{"formula": "ScWB4", "sg": "Pbam", "case": "(041) surface", "xc": "r²SCAN", "surface energy γ [J/m²]": 2.4}
{"formula": "Sm-Ti-Co compound SmTiCo11", "sg": "No. 44", "case": "(112)-oriented surface", "xc": "r²SCAN", "surface energy γ [J/m²]": 2.3}
{"formula": "bismuth indium tantalum oxide (Bi3InTa4O16)", "sg": "No. 3", "case": "(211)-oriented surface", "xc": "r²SCAN", "remark": "perhaps lowered by a distortion", "surface energy γ [J/m²]": 0.9}
{"formula": "(130)-oriented Y15FeO16(O2)8 surface", "sg": "No. 8", "xc": "r²SCAN", "surface energy γ [J/m²]": 1.1}
{"formula": "vanadium selenide (V5Se4)", "sg": "No. 12", "case": "(10-1)-oriented surface", "xc": "r²SCAN", "surface energy γ [J/m²]": 0.6}
{"formula": "(11-20)-oriented Sr3Fe3TaSi2O14 surface", "sg": "No. 150", "xc": "r²SCAN", "remark": "may be polar", "surface energy γ [J/m²]": 1.1}
{"formula": "(321)-oriented beta-Mn-type Mo3Al2C surface", "xc": "r²SCAN", "surface energy γ [J/m²]": 2.4}
{"formula": "sodium beryllium tin sulfide (Na2BeSnS4)", "sg": "No. 82", "case": "(101)-oriented surface", "xc": "r²SCAN", "remark": "perhaps lowered by a distortion", "surface energy γ [J/m²]": 0.4}
{"formula": "Hf2NbGe2", "sg": "P4/mbm", "case": "(211) surface", "xc": "r²SCAN", "surface energy γ [J/m²]": 2.0}
{"formula": "Sr-Pd-Zn compound Sr4Pd3Zn", "sg": "No. 25", "case": "(001)-oriented surface", "xc": "r2SCAN+rVV10", "surface energy γ [J/m²]": 0.5}
{"formula": "Sr3AlGe2", "sg": "Pnma", "case": "(101) surface", "xc": "r²SCAN", "surface energy γ [J/m²]": 0.5}
{"formula": "Nd-Mg-Ga compound NdMgGa", "sg": "No. 189", "case": "(20-21)-oriented surface", "xc": "r²SCAN", "surface energy γ [J/m²]": 1.2}
{"formula": "manganese iron boride (MnFeB)", "sg": "No. 69", "case": "(130)-oriented surface", "xc": "r²SCAN", "surface energy γ [J/m²]": 2.5}
{"formula": "(110)-oriented V20Si4C7P surface", "sg": "No. 35", "xc": "r²SCAN", "surface energy γ [J/m²]": 2.8}
{"formula": "Hf2PbB", "sg": "P63/mmc", "case": "(10-12) surface", "xc": "r²SCAN", "surface energy γ [J/m²]": 1.9}
{"formula": "actinium titanium oxide (AcTiO3)", "sg": "No. 221", "case": "(100)-oriented surface", "xc": "r2SCAN+rVV10", "surface energy γ [J/m²]": 1.4}
{"formula": "thallium gallium telluride (TlGaTe2)", "sg": "No. 140", "case": "(110)-oriented surface", "xc": "r²SCAN", "surface energy γ [J/m²]": 0.2}
{"formula": "(001)-oriented MnAsSe3 surface", "sg": "No. 12", "xc": "r2SCAN+rVV10", "surface energy γ [J/m²]": 0.1}
{"formula": "(310)-oriented Cu3TaTe2S2 surface", "sg": "No. 35", "xc": "r²SCAN", "surface energy γ [J/m²]": 0.6}
{"formula": "Sc-Ag-Al compound Sc16AgAl47", "sg": "No. 139", "case": "(110)-oriented surface", "xc": "r²SCAN", "surface energy γ [J/m²]": 1.4}
{"formula": "Hf2InN", "sg": "P63/mmc", "case": "(10-10) surface", "xc": "r²SCAN", "surface energy γ [J/m²]": 1.5}
{"formula": "RuCuAl2", "sg": "P4/mmm", "case": "(111) surface", "xc": "r²SCAN", "surface energy γ [J/m²]": 1.7}
{"formula": "cesium dysprosium zinc selenide (CsDyZnSe3)", "sg": "No. 63", "case": "(011)-oriented surface", "xc": "r2SCAN+rVV10", "surface energy γ [J/m²]": 0.5}
{"formula": "cesium potassium tin sulfide (CsKSnS3)", "sg": "No. 12", "case": "(110)-oriented surface", "xc": "r²SCAN", "surface energy γ [J/m²]": 0.2}